Within transition-state theory on ωB97M-V//PBE0-D3(BJ), the gas-phase reaction SiH2(NHtBu)2 + NH3 → SiH(NH2)(NHtBu)2 + H2 (remark: not checked against measurements; the barrier from the reactants' complex may be much higher) is found to have a log10 of the reaction frequency per molecule (s⁻¹) in 100 Pa of co-reactant at 200 °C of -13.5, a log10 of the reaction frequency per molecule (s⁻¹) in 100 Pa of co-reactant at 300 °C of -10.9 and a log10 of the reaction frequency per molecule (s⁻¹) in 100 Pa of co-reactant at 400 °C of -9.0. the gas-phase reaction SeBr2 + H2O → SeBr(OH) + HBr was studied in transition-state theory on PBE0-D3(BJ) (remark: not checked against measurements; the barrier from the reactants' complex may be much higher), where its log10 of the reaction frequency per molecule (s⁻¹) in 100 Pa of co-reactant at 200 °C equals -7.1, its log10 of the reaction frequency per molecule (s⁻¹) in 100 Pa of co-reactant at 300 °C equals -5.4 and its log10 of the reaction frequency per molecule (s⁻¹) in 100 Pa of co-reactant at 400 °C equals -4.2.